DFT results

| Compound | System | Functional | Remark | Result |
|---|---|---|---|---|
| β-phase Si3N4 (0001) surface with areal densities of 6.0 NH2/nm² and 6.0 NH/nm² | band of the antisymmetric deformation of CH3 bonded to Si (2 modes per cell) at the reacting site after the step N-H* + SiMe2(NMe2)2 → N-SiMe(NMe2)2* + CH4, 1.5 nm² cell | PBEsol | not checked against measurements; the product may have lower forms; rough, from few k-points | in-plane infrared intensity Ix + Iy per cell 3.5 km/mol |
| a free-standing (101) film of 4 cation layers cut from polar orthorhombic (Pca21) HfO2 | polar axis c, with 3 H2O taken up on each face and 1 × (H⁺ taken off on the positive face and H⁺ added on the negative face) per 36 Å² cell | one-shot HSE06 on r2SCAN+rVV10 orbitals and geometries | not checked against measurements; sensitive to the arrangement of H | Δ(E_vac − E_VBM) relative to the bare film (bulk VBM, mean of the two faces) -0.27 eV |